Simulation summary

According to HISS, N on O's site with added F near the interface of amorphous Al2O3 on amorphous InGaZnO4 (6.5 Å into the amorphous InGaZnO4 from interface 1) (remark: one site in one model; not checked against measurements) has a detachment energy of fluorine as a free atom, with the charge state staying at -1 of 2.80 eV and a dissociation energy for release of a free F atom, E$_{F}$ = E$_{CBM}$ of a-InGaZnO$_{4}$ of 3.89 eV. At the r2SCAN meta-GGA level, an O vacancy with added F near the interface of amorphous SiO2 on amorphous InGaZnO4 (3.1 Å into the amorphous InGaZnO4 from interface 2) (remark: one site in one model; a lower structure may be missing; not checked against measurements) shows a F binding energy with E$_{F}$ at the valence band edge of a-InGaZnO$_{4}$ (free-atom reference, positive = bound) of 4.26 eV and an energy gain on capture of a free F atom (positive if bound), Fermi level at the centre of the a-InGaZnO$_{4}$ gap of 5.01 eV.